[HSE12] Zr₃HfS₈ (space group R-3m), sheet, 3 monolayers: ionization potential (IP) = 7.25 eV
[MACE-MPA-0 (machine-learned potential)] Sc2Cu4Ga3Al (space group P-4m2), Zn substituting for Cu (site 1 of 3), 1 in 16: substitutional energy = -0.08 eV
[GGA-PBEsol] Rh₅FeTi₂B₂ (space group P4/mbm), neutral antisite B on the Fe sublattice, pure-element reservoirs, 40-atom supercell: energy of formation = -0.81 eV
[r²SCAN] Ti3Ir2Ge3 (space group P-62m), Si substituting for Ge, 1 in 9: density of states N(E) averaged over approximately EF ± 0.4 eV = 0.573 states/eV per atom